Calculated properties

BaMgZn2F8 (P-1), electrons by HSE06 with spin–orbit coupling → Seebeck coefficient at 600 K (doping 1e+18 per cm³) -506 μV/K, Seebeck coefficient at 600 K (doping 1e+19 per cm³) -310 μV/K, Seebeck coefficient at 600 K (doping 1e+20 per cm³) -133 μV/K